cubic LiRuGa2 (Fm-3m, No. 225) by LDA → formation energy -0.37 eV/atom
tetragonal AlCu (P4/nmm, No. 129) by PET-OMAD-S (machine-learned potential) → formation energy -0.15 eV/atom [measured: AlCu (η2, C2/m): formation enthalpy = -39.9 kJ/mol, or -0.207 eV/atom]
trigonal ordered Ga0.5Al0.5P (P3m1, No. 156) by LDA → formation energy -0.52 eV/atom
tetragonal ordered Hf0.5Ti0.5C (P4/mmm, No. 123) by PET-OMat-S (machine-learned potential) → formation energy -0.87 eV/atom
rhombohedral ordered YSc0.5In0.5N2 (R-3m, No. 166) by PET-MAD-S 1.6 (machine-learned potential) → formation energy -1.53 eV/atom
MoP (P-6m2) by PBEsol → formation energy -0.77 eV/atom
rhombohedral CSi3 (R3m, No. 160) by SCAN → formation energy 0.28 eV/atom
tetragonal TaSiC2 (P-4m2, No. 115) by SevenNet-0 (machine-learned potential) → formation energy -0.05 eV/atom